Calculated properties

Task: estimate the r2SCAN+rVV10 result for the yttrium telluride Y2Te3 (No. 166).
Answer: effective mass of electrons 0.48 mₑ

Q: What does r²SCAN give for the hafnium aluminum germanide Hf2AlGe3 (No. 38)?
A: The electron occupation of the 5d subshell per hafnium atom is 3.3, the hafnium 5d band centre (filled states only, Fermi level at zero) is -2.70 eV, the electron occupation of the 3p subshell per aluminum atom is 2.0, the aluminum 3p band centre (filled states only, Fermi level at zero) is -4.05 eV, the electron occupation of the 4s subshell per germanium atom is 1.3 and the germanium 4s band centre (filled states only, Fermi level at zero) is -8.90 eV.

Task: estimate the r²SCAN result for the manganese iron tin nitride MnFe2SnN (No. 123).
Answer: average net Bader charge per Mn atom 0.78 e, average net Bader charge per Fe atom 0.55 e, average net Bader charge per Sn atom -0.31 e and average net Bader charge per N atom -1.57 e

Q: What does r²SCAN give for the barium nickel ruthenium arsenide BaNiRuAs2 (No. 119)?
A: The Ni magnetic moment is 0.24 Bohr magnetons and the Ru magnetic moment is 0.18 Bohr magnetons.

Q: What does HSE give for the barium magnesium rhenium nitride Ba2MgRe2N6 (No. 166)?
A: The calculated direct band gap is 2.89 eV, the calculated band-gap energy (incl. SOC) is 2.52 eV and the calculated spin-orbit-corrected direct band-gap energy is 2.87 eV.

Q: What does r²SCAN give for Sc2RuSi2 (P4/mbm)?
A: The EFG Vzz (Sc) is 0.76 ×10²¹ V/m², the ηQ(Sc) is 0.55, the abs(CQ) for Sc is 4.07 MHz, the highest nuclear quadrupole resonance frequency of scandium is 0.844 MHz, the EFG Vzz (Ru) is 8.11 ×10²¹ V/m² and the ηQ(Ru) is 0.00.

Q: What does r²SCAN give for the La-Mg-Zn compound LaMg9Zn2 (No. 141)?
A: The interband contribution to ε2 at 3 eV is 11 and the interband contribution to ε2 at 5 eV is 1.8.

Q: What does r2SCAN+rVV10 give for the cesium copper platinum chloride CsCu2PtCl8 (No. 148)?
A: The calculated energy gap Eg in the insulating spin channel is 1.45 eV.

Q: What does r²SCAN give for the Sr-Cu-In-Sn compound Sr2Cu3InSn4 (No. 115) (remark: metallic, and in good metals electrons carry most of the heat)?
A: The Pugh ratio (K/G) is 2.32, the longitudinal sound velocity is 3.76 km/s, the vt is 1.97 km/s, the average acoustic velocity is 2.20 km/s, the ΘD is 229 K and the κph,min is 0.52 W/(m K).

Q: What does HSE give for BaGe4O9 (No. 150)?
A: The calculated energy band gap is 5.20 eV.

Task: estimate the r2SCAN+rVV10 result for Lu2GeBr2 (No. 166).
Answer: formation energy per atom -1.58 eV/atom

Q: What does r²SCAN give for the Mn-Fe-Ru compound MnFeRu2 (No. 44)?
A: The partial DOS of Mn 3d states at EF per eV and Mn atom is 0.43, the partial DOS of Fe 3d states at EF per eV and Fe atom is 0.61 and the partial DOS of Ru 4d states at EF per eV and Ru atom is 0.91.

Q: What does r2SCAN+rVV10 give for Pb2Sb2Te5 (No. 164)?
A: The hole eff. mass (ab plane) is 0.13 mₑ and the hole effective mass along the c axis is 0.70 mₑ.

Q: What does r²SCAN give for the Ba-Pt-Zn compound Ba2Pt2Zn (No. 71)?
A: The interband contribution to ε2 at 3 eV is 8.1 and the interband contribution to ε2 at 5 eV is 5.8.

Task: estimate the r²SCAN result for the silver scandium hafnium sulfide AgScHfS4 (No. 74).
Answer: EFG Vzz (Hf) -7.24 ×10²¹ V/m², ηQ(Hf) 0.32, abs(CQ) for Hf 590 MHz and highest nuclear quadrupole resonance frequency of hafnium 125 MHz

Task: estimate the r²SCAN result for 4H-Au.
Answer: DOS at EF with SOC 0.29 per eV per atom

Q: What does r²SCAN give for tetragonal SrC2 (I4/mmm)?
A: The hole eff. mass (ab plane) is 3.8 mₑ and the hole effective mass along the c axis is 2.2 mₑ.

Task: estimate the r2SCAN + SOC result for C14H10F6N6 (C2/c).
Answer: spin splitting of the valence band 0.00 meV, valence-band spin-splitting strength αv 0.00 eV Å, spin-orbit-induced spin splitting in the conduction band 0.00 meV and k-linear conduction-band spin-splitting coefficient 0.00 eV Å

Task: estimate the r²SCAN result for the Pd-Pt-Bi compound Pd2Pt5Bi (No. 55).
Answer: Drude plasma frequency 3.36 eV, rms Fermi velocity ⟨v_F²⟩^(1/2) 2.82 ×10⁵ m/s, figure of merit ρ0λ 13.9 ×10⁻¹⁶ Ω m², lowest Drude plasma frequency 3.04 eV, ħω_p (max) 3.61 eV and ρλ along the most favorable axis 13.2 ×10⁻¹⁶ Ω m²

Q: What does r2SCAN+rVV10 give for Ba2MnTe3 (Cmcm)?
A: The hole effective mass along b is 2.9 mₑ, the hole effective mass along the c axis is 5.0 mₑ and the a-axis hole mass mh,a is 7.8 mₑ.

Q: What does r²SCAN give for the vanadium chromium aluminum carbide V4Cr2Al3C3 (No. 15)?
A: The compression modulus is 165 GPa.

Task: estimate the r²SCAN result for the Ta-Mo compound TaMo5 (No. 65).
Answer: real relative permittivity (n² − k²) at 633 nm -0.88 and imaginary part of the dielectric function at 633 nm 29

Q: What does r²SCAN give for TeO2 (No. 5)?
A: The elastic constant C11 is 32.0 GPa, the elastic constant C12 is 23.1 GPa, the elastic constant C13 is 19.4 GPa, the elastic constant C22 is 33.3 GPa, the elastic constant C23 is 11.4 GPa and the elastic constant C33 is 124 GPa.

Q: What does r²SCAN give for the Ca-Zn-Al compound Ca2Zn3Al6 (No. 189)?
A: The electron occupation of the 3d subshell per zinc atom is 9.9, the zinc 3d band centre (filled states only, Fermi level at zero) is -7.69 eV, the electron occupation of the 3p subshell per aluminum atom is 2.7 and the aluminum 3p band centre (filled states only, Fermi level at zero) is -3.08 eV.

Q: What does r²SCAN give for the Ti-V-Cu-Al compound TiVCu4Al2 (No. 123)?
A: The formation energy per atom is -0.22 eV/atom.

Task: estimate the r²SCAN result for the Mg-Rh-Bi compound MgRh2Bi2 (No. 59).
Answer: V/N 20.7 Å3/atom

Task: estimate the r²SCAN result for the lithium uranium titanium sulfide LiUTiS4 (No. 74).
Answer: size of the spin moment per uranium atom with spin-orbit interaction included 1.84 Bohr magnetons, size of the spin moment per titanium atom with spin-orbit interaction included 0.74 Bohr magnetons and net spin moment with SOC 2.91 μB per formula unit

Q: What does r²SCAN give for the tantalum vanadium antimonide TaVSb4 (No. 8)?
A: The magnetization M is 0.00 μB/atom.

Task: estimate the r²SCAN result for RuO2F (No. 52).
Answer: effective mass of electrons 6.30 mₑ

Q: What does r²SCAN give for Zn6Al (P4/nbm)?
A: The bare conduction-electron plasma energy Ep is 8.06 eV, the minimum unscreened ħω_p over polarizations is 7.73 eV, the energy of the lowest-lying plasmon is 12.97 eV, the quasi-static Q_LSPR (−ε1/ε2) at 633 nm is 1.9, the solar absorptance αs (opaque) is 12 % and the luminous transmittance of a 10 nm thick film is 10 %.

Q: What does r²SCAN give for the Fe-Ni compound Fe5Ni4 (No. 139)?
A: The d ln μ/d ln V of the magnetic moment μ is 0.54 and the B is 186 GPa.

Task: estimate the r²SCAN result for SrAl2SiO6 (No. 15).
Answer: formation energy per atom -3.23 eV/atom